{"formula": "monoclinic GaAlSSe2", "sg": "Cc", "case": "(010) surface, 5.7 Å thin film", "xc": "hybrid DFT (HSE06)", "ionization potential [eV]": 6.54}
{"formula": "Mg2YPd5", "sg": "I4/mmm", "case": "Sn substituting for Mg, 1 in 8", "xc": "hybrid DFT (HSE06)", "remark": "doubtful: it includes the strain energy of another functional's geometry", "substitutional energy [eV]": -0.08}
{"formula": "orthorhombic In3As2P", "sg": "Cmc2_1", "xc": "SOGGA", "S-wave velocity of the polycrystalline material [km s⁻¹]": 2.237, "Debye temperature from elastic wave velocities [K]": 248.4}
{"formula": "trigonal Pd7Cu2", "sg": "P-31m", "case": "Zn_Cu center, with 25% zinc", "xc": "DFT-PBEsol", "near-Fermi-level density of states (DOS, window half-width ≈ 0.4 eV) [states/eV per atom]": 1.177}
{"formula": "TiCo2Al2", "sg": "R3m", "xc": "DFT-PBEsol", "near-Fermi-level density of states (DOS, window half-width ≈ 0.2 eV) [states/eV per atom]": 0.942, "spin polarization ratio near the Fermi energy [%]": -21.49, "Hill shear modulus [GPa]": 37.94, "Hill-averaged Young's modulus [GPa]": 104.5, "stiffness matrix element C11 [GPa]": 217.4, "stiffness matrix element C12 [GPa]": 76.55}
{"formula": "tetragonal ZrPS", "sg": "P4/nmm", "case": "(100) surface, 8.9 Å thin film", "xc": "mBEEF", "near-Fermi-level density of states (DOS, window half-width ≈ 0.2 eV) [states/eV per atom]": 0.492}
{"formula": "orthorhombic KAgO2", "sg": "Cmcm", "xc": "MACE-MPA-0 (machine-learned potential)", "V/N [A^3/atom]": 20.4}
{"formula": "tetragonal Fe2NiAs", "sg": "I4/mmm", "case": "(100) surface, 5.2 Å thin film", "xc": "DFT (r2SCAN)", "mean nearest-neighbour distance [Å]": 2.457, "geometric slab thickness excluding atomic radii [Å]": 3.539, "shortest interatomic contact [Å]": 2.344}
{"formula": "cubic Pt7Sn", "sg": "Fm-3m", "case": "neutral Pt_Sn center, cell size N_atoms = 32", "xc": "hybrid DFT (HSE06)", "near-Fermi-level density of states (DOS, window half-width ≈ 0.4 eV) [states/eV per atom]": 0.905}
{"formula": "barite-type TlO4Cl", "case": "(001) surface, 7.5 Å thin film", "xc": "hybrid DFT (HSE06)", "calculated smallest direct gap [eV]": 6.426}
{"formula": "Zr2Si", "sg": "P31m", "case": "Ga substituting for Si (site 1 of 2), 1 in 9", "xc": "DFT (r2SCAN)", "near-Fermi-level density of states (DOS, window half-width ≈ 0.4 eV) [states/eV per atom]": 0.781}
{"formula": "cubic ordered Ni3Si0.5Ge0.5", "sg": "Fm-3m", "xc": "DFT (r2SCAN)", "ρ_calc [g/cm3]": 8.766, "mean nearest-neighbour distance [Å]": 2.475, "a [Å]": 7.001, "Si–neighbour distance averaged over the 12 closest atoms [Å]": 2.475, "Ge–neighbour distance averaged over the 12 closest atoms [Å]": 2.475}
{"formula": "orthorhombic TiTaRu2", "sg": "Cmmm", "case": "Mn_Ru center (site 1 of 2), 1 of 12 replaced", "xc": "DFT-PBEsol", "near-Fermi-level density of states (DOS, window half-width ≈ 0.4 eV) [states/eV per atom]": 0.911}
{"formula": "tetragonal Cu2InAlTe4", "sg": "I-42m", "case": "(100) surface, 15.2 Å thin film", "xc": "WC", "ionization potential [eV]": 4.29}
{"formula": "fct FePt", "case": "Cu_Fe center, 1 of 16 replaced", "xc": "DFT-PBEsol", "near-Fermi-level density of states (DOS, window half-width ≈ 0.4 eV) [states/eV per atom]": 0.787, "spin polarization ratio near the Fermi energy [%]": -33.05, "M_tot per cell [Bohr magnetons]": 49.47, "maximum atom-resolved spin moment [Bohr magnetons]": 2.993}
{"formula": "Cu3Sn2Bi", "sg": "P63/mmc", "case": "(10-10) surface, 7.3 Å film", "xc": "DFT-PBEsol", "surface formation energy [J m-2]": 0.74}
{"formula": "Ba3MgO", "sg": "Pm-3m", "case": "S substituting for O, 1 in 8", "xc": "r²SCAN+SOC", "near-Fermi-level density of states (DOS, window half-width ≈ 0.4 eV) [states/eV per atom]": 0.896}
{"formula": "SnPO3F", "sg": "P21/c", "case": "sheet, 2 layers", "xc": "r²SCAN+rVV10", "cleavage energy [J m-2]": 0.36}
{"formula": "ilmenite-type ZnTiO3", "sg": "R-3", "case": "(10-11) surface, 4.2 Å film", "xc": "HISS", "calculated bandgap [eV]": 5.51, "measured": "bulk ZnTiO3 (R-3): band gap 3.1 eV"}
{"formula": "Sr2Au3Ga6", "sg": "P31m", "case": "neutral Ga vacancy (4-fold site), 33-atom cell, from the pure elements", "xc": "DFT-PBEsol", "formation energy [eV]": 1.23}
{"formula": "tetragonal NiAg2Cu4", "sg": "I4mm", "case": "neutral V_Ni center, cell size N_atoms = 35", "xc": "HISS", "near-Fermi-level density of states (DOS, window half-width ≈ 0.4 eV) [states/eV per atom]": 0.222}
{"formula": "tetragonal Nb2PtPd9", "sg": "P4/mmm", "case": "neutral Pt_Nb center, cell size N_atoms = 24", "xc": "DFT (r2SCAN)", "near-Fermi-level density of states (DOS, window half-width ≈ 0.4 eV) [states/eV per atom]": 0.658}
{"formula": "orthorhombic Mg2La3Au3Sn", "sg": "Amm2", "xc": "hybrid DFT (HSE06)", "remark": "doubtful: it includes the strain energy of another functional's geometry", "formation energy from the elements [eV atom⁻¹]": -0.79}
{"formula": "monoclinic Bi3Te2Se2", "sg": "C2/m", "case": "(110) surface, 8.3 Å thin film", "xc": "DFT-PBEsol", "WF [eV]": 4.39}
{"formula": "tetragonal Sr2Ca2In2N", "sg": "I4_1/amd", "case": "(110) surface, 5.5 Å thin film", "xc": "hybrid DFT (HSE06)", "calculated bandgap [eV]": 0.00}
{"formula": "tetragonal Hf4IrAu", "sg": "P4/mmm", "case": "(110) surface, 6.8 Å thin film", "xc": "DFT (LDA)", "remark": "doubtful: it includes the strain energy of another functional's geometry", "surface formation energy [J m-2]": 2.36}
{"formula": "V3CoNi2Si3", "sg": "P3m1", "xc": "r²SCAN+rVV10", "near-Fermi-level density of states (DOS, window half-width ≈ 0.2 eV) [states/eV per atom]": 0.780}
{"formula": "KAgCdS2", "sg": "P2/c", "case": "neutral Cd interstitial, 30-atom cell, from the pure elements", "xc": "PET-OMat-S (machine-learned potential)", "formation energy [eV]": 1.44}
{"formula": "RuOs2P12", "sg": "P-1", "xc": "MGGAC", "remark": "doubtful", "hole effective mass m_h* harmonically averaged over directions [m_e]": 0.692}
{"formula": "orthorhombic Ba3Ir4Ge16", "sg": "Fmmm", "case": "Y_Ba center (18-fold site), 1 of 6 replaced", "xc": "hybrid DFT (HSE06)", "near-Fermi-level density of states (DOS, window half-width ≈ 0.4 eV) [states/eV per atom]": 0.351}
{"formula": "Ti3VMoC5", "sg": "Cm", "xc": "hybrid DFT (HSE06)", "V/N [A^3/atom]": 9.7}
{"formula": "CsCl-type ThSe", "case": "(110) surface, 5.1 Å thin film", "xc": "DFT-PBEsol", "calculated bandgap [eV]": 0.00, "measured": "bulk ThSe (Fm-3m): band gap 0 eV (a metal, no gap)"}